zincblende gallium(III) arsenide, nearest-neighbor N_{As}–Se_{As} pair, charge 0, spin 1/2, about Cs symmetry, nucleus: Ga with 1 N at 2.06 Å and 3 As at 2.50 to 2.52 Å, 3.36 Å from the atom with the most spin, mean of 2 alike | DD-PBE0 on HSE06 geometries (remark: this charge is never the stable one; the cell is far too small for this state) | Voronoi atomic spin population ρ: 0.048 electrons
Y substituting for Hf paired with an O vacancy at the 180° domain wall on (110) in polar orthorhombic (Pca2₁) Hf0.5Zr0.5O2, with the tetragonal pattern reversed and the polar layers in register, cations ordered in planes that alternate along c, charge +1, defect at (0, 0, 0) and (0.25, -0.25, 0.25) of the non-polar parent's cell, 3-fold O site, one defect per 74 Å² of wall | r²SCAN on r²SCAN+rVV10 geometries (remark: not checked against measurements; uncorrected for its images' field, which can attract the wall) | domain-wall binding energy of the defect (positive = bound): 1.016 eV | absolute domain-to-domain energy difference of the defect: 0.000 eV
amorphous Ga-Zn oxide (Ga:Zn = 1:2), Zn atom (bonded to 4 O at 1.91 to 2.07 Å), defect-free, quenched sample 4 | r²SCAN with semicore states (remark: such values missed their lab check; a learned potential made the glass) | C_Q (e²qQ/h) of ⁶⁷Zn: 32.5 MHz
O-site N near the a-Al2O3/a-In3GaZn2O8 interface, 2.4 Å into the amorphous In3GaZn2O8 from interface 1 | DFT (r2SCAN) (remark: one site in one model; shallow levels aren't counted; includes a wider rearrangement of the stack; a more oxidized form may be more stable; its depth differs with its charge) | most stable defect charge state with the Fermi energy at the amorphous In3GaZn2O8 valence-band edge: 5 e | most stable charge state when EF lies at the CBM of a-In3GaZn2O8: 0.00 e
Cu diffusion along the (10-11)[1-210] symmetric tilt grain boundary in hcp Ru | DFT (r2SCAN) (remark: this method missed its lab check) | E_segr vs the solute in its ground-state site in bulk Ru (<0 = bound): -0.54 eV
a free-standing (011) film of 8 cation layers cut from polar orthorhombic (Pca21) ZrO2, polar axis c, with 3 × (O replaced by 2 F) on each face per 38 Å² cell | r²SCAN+rVV10 (remark: not checked against measurements; the k-mesh can miss a band edge) | E_vac − E_CBM(bulk) at the positive polar face: 4.60 eV | EA (bulk band edge, negative polar face): 4.96 eV
amorphous In-Ga-Zn-O (In:Ga:Zn = 2:3:1), In atom (bonded to 5 O at 2.08 to 2.16 Å), defect-free, quenched sample 7 | LAK on r²SCAN geometries (remark: such values missed their lab check, which had only other elements; a learned potential made the glass) | ¹¹⁵In C_Q: 290 MHz
a shorted capacitor of polar (Pca21) ZrO2 (001) between Mo(110) electrodes, 8 cation planes thick, bcc Mo strained to fit the film, abrupt single-domain model, polarization counted from cubic fluorite, with 1 O removed for each outermost cation at its top interface, polarized toward the top interface, planes counted from the interface that the polarization points away from | r²SCAN+rVV10 (remark: not checked against measurements) | Bader charge averaged over the cations in cation plane 7: 2.65 e | Bader charge averaged over the cations in cation plane 8: 1.88 e
α-cristobalite SiO2(101) with 4.9 single silanols per nm², reaction O-W(NtBu)2(NMe2)* + H2 → O-WH(NtBu)2* + HNMe2 (co-reactant's ligand exchange; following O-H* + W(NtBu)2(NMe2)2 → O-W(NtBu)2(NMe2)* + HNMe2; the grafted W is bonded to one O of the surface), 1.63 nm² cell | r²SCAN+rVV10 | d(W–H) of the new bond in the product: 1.70 angstrom
bond scission of adsorbed HCOOH that gives HCOO* and H* on iridium (100) | RPBE//rev-vdW-DF2 | reaction barrier measured from the adsorbed reactant: 0.32 eV | saddle-point energy with respect to the gaseous reactant: 0.12 eV
InAl3P4 (P-43m, No. 215), Mg_{In}, an ordered alloy | DFT (r2SCAN) | Bader charge of the Mg atom in charge state -1: 1.61 e
H-saturated diamond(111) with every topmost C atom capped by one H, etch step (*C)3CH + HF(g) → (*C)3CF + H2(g) (HF replacing H), 0.88 nm² cell | r²SCAN+rVV10 | ZPE correction to Ea (adsorbed state → TS): -0.23 eV | zero-point energy correction to the TS energy with respect to the isolated reactants: -0.22 eV | zero-point vibrational energy (ZPVE) correction to the pre-reaction adsorption energy: 0.01 eV | zero-point contribution to ΔE_rxn from separated reactants to separated products: -0.22 eV
α-AlF3 (11-20) surface, reaction Al* + 3 F* + 3 Zn(C2H5)2(g) → Al vacancy + Al(C2H5)3(g) + 3 ZnF(C2H5)(g) at a top Al atom (originally bonded to 5 F), 1.39 nm² cell | rev-vdW-DF2//r²SCAN+rVV10 (remark: r2SCAN+rVV10 missed its lab check on which materials etch) | overall energy of reaction per atom etched: 5.71 eV
Si3N4 (P63/m), cleavage on the (11-21) plane, β-Si3N4-type structure, cut between atomic planes 0.52 Å apart, with Si outermost on both sides | r²SCAN+rVV10 on r²SCAN geometries (remark: not checked against measurements) | ideal work of separation W_sep to create two unrelaxed surfaces: 8.91 J/m² | peak cohesive stress in unrelaxed cleavage, approximated by the stress at r2SCAN's peak-stress opening: 69.0 GPa
reaction Sc(MeCp)3* → Sc(MeCp)2* + (MeCp)* on Al/Sc-terminated Al3Sc(111) precovered with 6.9 CH3 per nm², 2.03 nm² cell | harmonic transition-state theory on RPBE//rev-vdW-DF2 (remark: only an estimate, as no saddle converged; may be too fast, as any rise to the separated fragments isn't counted) | log10 of the reactive sticking coefficient at 300 °C, neglecting site blocking by the layer: -35.6
the gas-phase protolysis TaBr5 + PH3 → Ta(PH2)Br4 + HBr | PBE0-D3(BJ)//ωB97X-D3(BJ) (remark: the same calculation in ωB97M-V missed its lab check on transition metals' reaction enthalpies) | enthalpy change of the reaction at 298 K: 72.8 kJ/mol
zirconium(IV) sulfide (P-3m1, No. 164), 1T polytype, in shear on (0001) along [1-100], other stresses relaxed | rev-vdW-DF2 (remark: not checked against measurements; the indices depend on the axes' setting, which may be turned 180° about c from the usual one) | γ_eng at τ_peak: 8.8 %
CoCp2 adsorbed on Co/Si-terminated CoSi(100) precovered with 14.1 Si per nm², 1.56 nm² cell | optB88-vdW//rev-vdW-DF2 (remark: the same calculation in rev-vdW-DF2 missed its lab check on clean surfaces) | chemisorption or physisorption energy (negative if bound): -1.28 eV | change in adsorption energy relative to the clean surface (positive = weaker binding): 0.13 eV
gaseous ethylene glycol, O atom (bonded to H and C; O-C 1.43 Å), isolated molecule | CCSD(T) with a fixed core hole on r²SCAN+rVV10 geometries | ΔBE(O 1s) vs. gas-phase H2O (reference O bonded to 2 H): -0.63 eV
amorphous Ga-Zn-O with Ga:Zn = 1:5, O atom (of those within 4 Å) whose 1s level changes most at an O vacancy (charge +2) | LAK on r²SCAN geometries (remark: such values missed their lab check; a learned potential made the glass; some sites include a lasting rearrangement of the glass) | average absolute ¹⁷O quadrupole coupling constant C_Q for 29 sites: 2.99 MHz | ¹⁷O NMR quadrupolar coupling magnitude abs(C_Q), lowest of 29 sites: 0.76 MHz | maximum magnitude of the ¹⁷O quadrupolar coupling constant C_Q over 29 sites: 5.18 MHz | 1σ width of the distribution of oxygen-17 quadrupolar coupling (C_Q) magnitudes over 29 sites: 1.16 MHz | site-averaged magnitude of C_Q for ¹⁷O coordinated to 1 Ga and 2 Zn (5 sites): 4.41 MHz | site-averaged magnitude of C_Q for ¹⁷O coordinated to 1 Ga and 3 Zn (12 sites): 2.78 MHz
amorphous In-Ga-Zn-O (In:Ga:Zn = 4:1:1), In atom (bonded to 5 O; to 6 O without the defect; 2.71 Å from the defect) at an O vacancy (charge 0; the missing O was bonded to 4 In; nearest metals In at 1.9 Å, In at 2.2 Å, In at 2.3 Å, In at 2.7 Å and In at 3.9 Å) | DFT (r2SCAN) (remark: not checked against measurements; a learned potential made the glass; with the core hole its sign may differ) | In 1s binding energy shift in the initial-state approximation, relative to the In mean in the pristine film: -0.11 eV | initial-state In 1s core-level binding energy shift relative to the same atom in the defect-free structure: 0.20 eV
NbSi2 (P6222), Rh migration by the vacancy mechanism, on Nb's site, paired with a vacancy of Nb | DFT (r2SCAN) (remark: not checked against measurements) | binding energy of the solute–vacancy pair (positive values mean binding): 0.37 eV
migration of the complex of substitutional Cl and a vacancy on Al sites along the Σ3 (111) symmetric tilt grain boundary about [1-10] in CsCl-structured IrAl | RPBE (remark: not checked against measurements) | ΔEm ([1-10]): 1.49 eV | ΔEm ([11-2]): 1.49 eV | migration barrier along the easiest direction, referenced to bulk: -0.67 eV | migration barrier in the easiest direction minus the bulk's, plus the segregation energy: -0.81 eV
amorphous Ga-Zn-O with Ga:Zn = 5:1, Ga atom (bonded to 5 O; 3.87 Å from the defect) at an O vacancy (charge +2; the missing O was bonded to 3 Ga; nearest metals Ga at 1.6 Å, Ga at 2.2 Å, Ga at 2.6 Å, Ga at 3.3 Å and Ga at 3.4 Å) | DFT (r2SCAN) (remark: not checked against measurements; a learned potential made the glass; includes a lasting rearrangement of the glass; without the cell's charged background, about 0.2 eV higher per unit of positive charge; with the core hole its sign may differ) | Ga 1s binding energy shift in the initial-state approximation, relative to the Ga mean in the pristine film: -0.09 eV | initial-state Ga 1s core-level binding energy shift relative to the same atom in the defect-free structure: 0.12 eV